First-principles data

Task: estimate the r2SCAN+U+rVV10 result for Co₂Sb₂O₅ in P1̄.
Answer: theoretical band gap 1.95 eV

Q: What does DFT-r2SCAN give for AlTaO4 in Pbcn?
A: The theoretical band gap is 3.90 eV.

Q: What does DFT-HSE06 give for AgAu2O4 in Cmmm?
A: The theoretical band gap is 1.43 eV.

Task: estimate the r2SCAN+rVV10 result for the aluminum titanium sulfide Al₂TiS₄ in P4₁22 (no spin).
Answer: theoretical band gap 0.00 eV

Task: estimate the HSE06+D3 result for the cobalt molybdenum fluoride CoMoF₇ in P1̄.
Answer: theoretical band gap 1.81 eV

Task: estimate the DFT-r2SCAN result for intermetallic LaCr₃ in R3̄m.
Answer: theoretical band gap 0.00 eV

Task: estimate the HSEsol result for CuMgMnGaO₄ in I4̄.
Answer: theoretical band gap 1.17 eV

Task: estimate the DFT-r2SCAN result for the magnesium vanadium oxide MgVO₂ in I4₁/amd.
Answer: theoretical band gap 1.64 eV

Q: What does DFT-r2SCAN give for the titanium manganese nitride Ti₂MnN in P6₃/mmc?
A: The theoretical band gap is 0.00 eV.

Q: What does DFT-r2SCAN give for Sc3N2 in P-3m1 (no spin)?
A: The theoretical band gap is 0.00 eV.

Task: estimate the DFT-r2SCAN result for intermetallic YFe₄Al₈ in I4/mmm.
Answer: theoretical band gap 0.00 eV

Q: What does r2SCAN+rVV10 give for intermetallic K₂CuBi in Cmcm?
A: The theoretical band gap is 1.17 eV.

Q: What does r2SCAN+U give for Cu3Mn2SbO6 in C2/m?
A: The theoretical band gap is 1.16 eV.

Task: estimate the DFT-HSE06 result for ScInS2 in R-3m.
Answer: theoretical band gap 0.79 eV

Task: estimate the r2SCAN+rVV10 result for the mercury nickel selenide HgNiSe₂ in P3̄m1.
Answer: theoretical band gap 0.00 eV

Q: What does DFT-HSE06 give for Be6Al2O9 in P31m?
A: The theoretical band gap is 8.82 eV.

Q: What does DFT-HSE06 give for CsAgF6 in R-3?
A: The theoretical band gap is 3.97 eV.

Q: What does r2SCAN+rVV10 give for Hg₅GaP₂O in P4/nmm?
A: The theoretical band gap is 0.00 eV.

Q: What does r2SCAN+U give for the vanadium oxide V₃O₅ in P1̄?
A: The theoretical band gap is 0.51 eV.
Experimentally, V3O5 (P2/c) has an optical gap of 0.62 eV (298 K).

Task: estimate the DFT-r2SCAN result for Li₁₂Zn₇CrSi₄O₂₄ in Pm.
Answer: theoretical band gap 0.08 eV

Q: What does r2SCAN+U give for Cu₈W₃MoTc₄O₂₄ in R3̄?
A: The theoretical band gap is 0.16 eV.

Q: What does DFT-r2SCAN give for the iron palladium silicide Fe₂Pd₃Si in P4/mmm?
A: The theoretical band gap is 0.00 eV.

Task: estimate the DFT-HSE06 result for intermetallic Cs₂ZnSn in Cmcm.
Answer: theoretical band gap 1.07 eV

Q: What does DFT-HSE06 give for AgAt in F4̄3m?
A: The theoretical band gap is 1.43 eV.

Q: What does DFT-r2SCAN give for Zn3TeO6 in R3?
A: The theoretical band gap is 2.00 eV.

Task: estimate the r2SCAN0 result for CsPO₃ in I4̄.
Answer: theoretical band gap 8.13 eV

Q: What does DFT-HSE06 give for K₄Cr₄Te₇Se in P3m1?
A: The theoretical band gap is 0.95 eV.

Q: What does GW (G₀W₀@r2SCAN) give for intermetallic Rb₂PbSn in C2/c (start: r²SCAN)?
A: The theoretical band gap is 1.29 eV.

Q: What does DFT-r2SCAN give for OsSb₂O₆ in P1̄?
A: The theoretical band gap is 0.49 eV.

Task: estimate the r2SCAN+rVV10 result for CrSiTeO7 in P1.
Answer: theoretical band gap 1.22 eV

Q: What does r2SCAN+rVV10 give for the hafnium ruthenium tantalum oxide HfRuTaO₇ in P2₁/c?
A: The theoretical band gap is 0.30 eV.

Task: estimate the DFT-r2SCAN result for the manganese gold silicide Mn₂Au₃Si in P2₁/m.
Answer: theoretical band gap 0.00 eV